Simulation summary

With DFT (r2SCAN), we obtain for Bi₂TiO₅ in Cmc2₁, No. 36 a ΔHf of -2.07 eV per atom.